Simulation summary

Q: What does r2SCAN give for RhCoAs in Pnma (+3.6% uniaxial strain along [010]) (remark: doubtful: it includes the strain energy of another functional's geometry)?
A: The strain energy is 13.91 meV atom⁻¹.